Computed values

K2PtF6 in P-3m1 / GW (G0W0@r²SCAN) / computed band gap: 7.03 eV
NaCaVO4 in Cmcm / HSE06 / computed band gap: 5.32 eV
NaAgSc2O4 in P-3m1 / HSE06 / computed band gap: 4.19 eV
NaVMoO6 in P21/m / HSE06 / computed band gap: 4.15 eV
BaCdZnF6 in Cmc2_1 / r²SCAN / computed band gap: 4.44 eV
PbPtS2 in P4bm, non-spin-polarized / r²SCAN / computed band gap: 0.00 eV
MgSnI4 in P-3m1 / HSE06 / computed band gap: 2.61 eV
Tl3AsS4 in I-43m / HSE06 / computed band gap: 1.96 eV; vs measured: Tl3AsS4 (Pnma): band gap 1.8 eV
Mg7O6(OH)2 in P-3m1 / DD-r²SCANH / computed band gap: 8.26 eV
LaB2N3 in P6/mmm / HSE06+D3 / computed band gap: 1.15 eV
ScBH in R-3m / r²SCAN / computed band gap: 0.00 eV
Pb2TeO5 in C2/c / HSE06 / computed band gap: 3.35 eV
LuAgTe2 in R-3m / HSE06 / computed band gap: 1.47 eV
LiAl(CO3)2 in R-3 / r²SCAN / computed band gap: 5.49 eV
AcIrGaSn2 in P4/nmm / r²SCAN / computed band gap: 0.00 eV
cubic ZnIn2S4 in Fd-3m / HSE06 / computed band gap: 2.44 eV; vs measured: band gap 2.4 eV (spinel, 80 K, photoluminescence and resonant Raman)